* CoMn₅N₂ in Cmmm: r2SCAN meta-GGA formation energy -0.39 eV per atom
* AlGaRu₂Ge in I4₁/amd: r2SCAN-L formation energy -0.41 eV per atom